First-principles data

r²SCAN run on ordered Mg₀.₁₂₅Zn₀.₈₇₅Se (F4̄3m), Au incorporated on the Zn sublattice, an ordered alloy, on the 4b site with 4 Se neighbours at a mean 2.47 Å finished: unpaired electrons (charge 0) = 1, unpaired electrons (charge -1) = 0.0
r²SCAN run on MgAl₂O₄ spinel (Fd3̄m), Sc incorporated on the Mg sublattice finished: unpaired electrons (charge +1) = 0.0, unpaired electrons (charge 0) = 1
r²SCAN run on BN (F-43m), Au on B's site (remark: the spin is unsure) finished: unpaired electrons (charge +2) = 2, unpaired electrons (charge +1) = 3, unpaired electrons (charge 0) = 2, unpaired electrons (charge -1) = 1, unpaired electrons (charge -2) = 0.0, local moment on the Au atom (charge +2, in its PAW sphere) = 0.54 μB
r²SCAN run on tetragonal BaTiO₃, Mo incorporated on the Ba sublattice (remark: the perfect host is probably unstable at 0 K; the spin is unsure) finished: unpaired electrons (charge +1) = 3